Calculated properties

Q: What does optPBE-vdW give for γ-Nb4N3 in I4/mmm?
A: The density of states within about 0.4 eV of the Fermi energy is 0.410 states/eV per atom.

Task: estimate the r²SCAN result for Ge substituting for Al in NiAl2O4 in Fd-3m (1 in 16) (remark: doubtful: the cells may be in different spin or electronic states, so their differences needn't come from the stated change).
Answer: density of states within about 0.4 eV of the Fermi energy 0.134 states/eV per atom and max. atomic spin moment ms 1.631 Bohr magnetons

Task: estimate the PET-OMAD-S (machine-learned potential) result for HfRhAl in Pnma.
Answer: E_form -0.84 eV per atom

Q: What does GGA-PBEsol give for MoWRh₆Al₄ in I4/mmm?
A: The mean atomic volume is 13.5 Å³ per atom.

Q: What does r²SCAN give for the (10-10) surface of Y3PtPd2Sn3 in P-62m (12.9 Å film)?
A: The avg. NN distance rNN is 2.823 Å, the film thickness (nucleus to nucleus) is 11.34 Å and the smallest interatomic separation is 2.721 Å.

Task: estimate the LDA result for a (112̄0)-oriented surface of LaYSeS in R3m (4.0 Å film) (remark: doubtful: it includes the strain energy of another functional's geometry).
Answer: γ_surf 1.16 J m-2

Q: What does r2SCAN+SOC give for a neutral yttrium vacancy defect (v_Y) (site 2 of 2) in Y₃RhPd₂In₂Sn in Cm (27-atom cell)?
A: The density of states within about 0.4 eV of the Fermi energy is 0.619 states/eV per atom.

Task: estimate the GGA-PBEsol result for a (001) film of In₂HfO₅ (about 11 Å thick (on the ordered crystal's own axes), with Ga for the outermost In).
Answer: E_vac − E_CBM 4.71 eV

Task: estimate the PBEsol+SOC result for a (110)-oriented surface of Fe₂PtPd in P4/mmm (3.8 Å film).
Answer: max. atomic spin moment ms 3.039 Bohr magnetons and max. abs. orbital moment on a single atom 0.092 Bohr magnetons

Q: What does r²SCAN give for BaAuNiF₆ in C2?
A: The net spin moment is 0.11 μB per atom.

Q: What does mBEEF give for a neutral hafnium vacancy defect (v_Hf) (next to 4 Cu and 9 Hf) in Hf₄RhCu in P4/mmm (24-atom cell, from the pure elements) (remark: doubtful: it includes the strain energy of another functional's geometry)?
A: The E_f is 3.54 eV.

Q: What does r²SCAN give for sulfur at the oxygen position (S_O) in rock-salt cadmium oxide (1 in 16)?
A: The unit-cell parameter a is 4.757 Å, the average distance from the dopant site to its 6 nearest neighbors is 2.525 Å and the volumetric strain based on volume per atom is 3.268 %.